DFT results

monoclinic ZrGe3O8 (P2/m, no. 10) / DFT-PBE / E_f -1.98 eV/atom